Computed values

Q: What does GGA-PBEsol give for hexagonal GaAlAu₄Mg₂ (P6̄m2) (m/n superlattice, m = 2, n = 2) (remark: doubtful: differences from other cells or methods may come from unequal k-meshes, smearings or other settings)?
A: The density of states within about 0.4 eV of the Fermi level is 0.218 states/eV per atom.

Q: What does vdW-DF give for orthorhombic IrGe (Pnma)?
A: The density of states within about 0.4 eV of the Fermi level is 0.505 states/eV per atom.

Task: estimate the GGA-PBEsol result for SnGeSi2C2 (I-4m2) (1 + 1 superlattice).
Answer: density of states within about 0.4 eV of the Fermi level 0.307 states/eV per atom

Q: What does LDA give for orthorhombic GaAlCoIr₂FeMn₂ (Pmm2) (m/n superlattice, m = 1, n = 1) (remark: doubtful: the cells may differ in a second way, such as a distortion that only some of them made, so their differences needn't come from the stated change)?
A: The density of states within about 0.4 eV of the Fermi level is 0.784 states/eV per atom and the spin polarisation near the Fermi level is 68.36 %.

Task: estimate the r²SCAN result for trigonal NbTiC (P3m1) (m/n superlattice, m = 3, n = 3).
Answer: density of states within about 0.4 eV of the Fermi level 0.688 states/eV per atom

Task: estimate the r²SCAN result for tetragonal In₂Mg₄Rh₃Pt₃ (P4/mmm) (m/n superlattice, m = 1, n = 1) (remark: doubtful).
Answer: density of states within about 0.4 eV of the Fermi level 0.250 states/eV per atom

Task: estimate the LAK result for monoclinic PbSnHf (C2/m) (m/n superlattice, m = 2, n = 2).
Answer: density of states within about 0.4 eV of the Fermi level 0.375 states/eV per atom

Q: What does GGA-PBEsol give for tetragonal In₂AuCuPt₄ (P4/nmm) (m/n superlattice, m = 2, n = 2)?
A: The density of states within about 0.4 eV of the Fermi level is 0.309 states/eV per atom.

Task: estimate the vdW-DF3-opt1 result for 3R-NbSe₂.
Answer: density of states within about 0.4 eV of the Fermi level 0.736 states/eV per atom

Task: estimate the GGA-PBEsol result for cubic Co₄NbTa (F4̄3m) (m/n superlattice, m = 1, n = 1).
Answer: density of states within about 0.4 eV of the Fermi level 1.463 states/eV per atom

Task: estimate the LDA result for hexagonal Ga₂Hf (P6/mmm).
Answer: density of states within about 0.4 eV of the Fermi level 0.215 states/eV per atom

Task: estimate the GGA-PBEsol result for tetragonal InHfN₂ (P4/mmm) (m/n superlattice, m = 3, n = 3).
Answer: density of states within about 0.4 eV of the Fermi level 0.188 states/eV per atom

Q: What does rVV10 give for Fe3Pd4Ni (I4/mmm)?
A: The density of states within about 0.4 eV of the Fermi level is 0.913 states/eV per atom, the spin polarisation near the Fermi level is -63.55 %, the largest spin moment on one atom is 3.182 μB, the magnetocrystalline anisotropy (positive for an easy axis) is -0.038 meV/atom, the magnetocrystalline anisotropy per volume (positive for an easy axis) is -0.437 MJ/m³ and the orbital moment of the most magnetic element is 0.078 μB.

Task: estimate the r²SCAN result for trigonal In₄AuAg (P3̄m1) (m/n superlattice, m = 4, n = 4).
Answer: density of states within about 0.4 eV of the Fermi level 0.326 states/eV per atom

Task: estimate the GGA-PBEsol result for tetragonal Al₃RhCoMo (P4/mmm) (m/n superlattice, m = 1, n = 1).
Answer: density of states within about 0.4 eV of the Fermi level 0.666 states/eV per atom

Q: What does r²SCAN give for Fe3AlSiGe (Pmma) (2 + 2 superlattice)?
A: The density of states within about 0.4 eV of the Fermi level is 0.576 states/eV per atom.

Task: estimate the WC result for orthorhombic V₄CrZrC₂ (Amm2) (m/n superlattice, m = 1, n = 1).
Answer: density of states within about 0.4 eV of the Fermi level 0.752 states/eV per atom

Q: What does WC give for D023 Al₃Ti?
A: The density of states within about 0.4 eV of the Fermi level is 0.361 states/eV per atom.

Q: What does optB88-vdW give for rock salt CdTe (Fm3̄m)?
A: The density of states within about 0.4 eV of the Fermi level is 0.496 states/eV per atom.

Task: estimate the AM05 result for Ta2Cr3Co (R-3m).
Answer: density of states within about 0.4 eV of the Fermi level 1.300 states/eV per atom, spin polarisation near the Fermi level -0.63 % and largest spin moment on one atom 0.342 μB

Task: estimate the TM result for monoclinic Mo₂Re₂TaTi (Pm) (m/n superlattice, m = 2, n = 2).
Answer: density of states within about 0.4 eV of the Fermi level 1.050 states/eV per atom

Q: What does rVV10 give for 4Hb-TaS2 (P63/mmc)?
A: The density of states within about 0.4 eV of the Fermi level is 0.543 states/eV per atom.

Task: estimate the GGA-PBEsol result for Zr4IrCu (P4/mmm).
Answer: density of states within about 0.4 eV of the Fermi level 0.785 states/eV per atom

Q: What does WC give for TiCuAu (P6/mmm) (1 + 1 superlattice)?
A: The density of states within about 0.4 eV of the Fermi level is 0.741 states/eV per atom.